Computed values

compound  space group  method  formation energy from the elements [eV per atom]
HfVCN  P-6m2  PET-MAD-S 1.6 (machine-learned potential)  -1.09
Al2 Mg1 Se4  I-4  vdW-DF3-opt2  -1.01
Bi3 La4 Pb1 Zr4  I4mm  hybrid DFT (HSE06)  -0.70
K1 Lu2 Nb1 O6  R3  hybrid DFT (HSE06)  -3.07